DFT results

AlN:Se (P6₃mc) with [Se] = 6.7×10²⁰ cm⁻³ (1.39% of N sites), neutral dopant array, unrelaxed cell (undoped r2SCAN lattice), site symmetry m, SOC off | r²SCAN (remark: not checked against measurements; other states lie between the host-like edges) | calculated doped-minus-undoped band gap difference using the host-like band edges 0.001 eV